First-principles data

Compound	Space group	Case	Theory	Remark	Result
alpha-Al2O3	R-3c	F on O's site next to N on O's site, charge -1, spin 1/2, about C1 symmetry, nucleus: O with 4 Al at 1.82 to 2.11 Å, 2.11 Å from the atom with the most spin	HSE	this charge is never the stable one	isotropic ¹⁷O HFCC -89.6 MHz; anisotropic ¹⁷O hyperfine coupling constant b (A∥ = a + 2b) -5.32 MHz; ¹⁷O NQCC 2.25 MHz; quadrupolar asymmetry parameter η_Q 0.40; atomic spin population (Voronoi partitioning) 0.048 electrons; PAW-sphere s spin population of the atom 0.009 electrons
HfZrO4	Pc	C on O's site next to Ti on Hf's site, polar orthorhombic phase, Hf and Zr in alternate (001) planes, charge +1, spin 1/2, on the O site with 2 Hf and 1 Zr at a mean 2.11 Å, about C1 symmetry, nucleus: O with 1 Ti at 1.96 Å, 2 Zr at 2.14 to 2.28 Å and 1 Hf at 2.26 Å, 2.65 Å from the atom with the most spin	DD-PBE0 on HSE06 geometries	this charge is never the stable one	isotropic ¹⁷O HFCC -11.0 MHz; anisotropic ¹⁷O hyperfine coupling constant b (A∥ = a + 2b) -4.02 MHz; ¹⁷O NQCC -0.90 MHz; atomic spin population (Voronoi partitioning) 0.025 electrons
monoclinic HfO2	P21/c	Lu on Hf's site, charge +1, spin 1, about C1 symmetry, nucleus: O with 2 Hf at 2.14 to 2.17 Å and 1 Lu at 2.35 Å, with the most spin	DD-PBE0 on HSE06 geometries	a lower, rearranged state exists	isotropic ¹⁷O HFCC -20.6 MHz; anisotropic ¹⁷O hyperfine coupling constant b (A∥ = a + 2b) -58.9 MHz; ¹⁷O NQCC -14.2 MHz; atomic spin population (Voronoi partitioning) 0.792 electrons
monoclinic zirconium(IV) oxide	P21/c, no. 14	aluminum–nitrogen complex (AlZr–NO), charge -1, spin 1/2, on the O site with 3 Zr at a mean 2.09 Å, about C1 symmetry, nucleus: O with 3 Zr at 2.04 to 2.17 Å, 2.98 Å from the atom with the most spin	HSE	this charge is never the stable one	isotropic ¹⁷O HFCC -4.95 MHz; anisotropic ¹⁷O hyperfine coupling constant b (A∥ = a + 2b) -3.50 MHz; ¹⁷O NQCC -0.59 MHz; quadrupolar asymmetry parameter η_Q 0.53; atomic spin population (Voronoi partitioning) 0.021 electrons; PAW-sphere s spin population of the atom 0.001 electrons